First-principles data

## hexafluorobutadiene adsorbed on α-cristobalite SiO2(101) with 2.4 OSiMe3 and 2.4 OH per nm², coverage 0.61 per nm², reacted: C5H3F6 (with CH3 from the surface, on Si)
ωB97M-V//r2SCAN+rVV10 results
remark: not checked against measurements; one of several forms of this termination; other products may be lower
reactive adsorption energy from the gas (negative if exothermic): -1.62 eV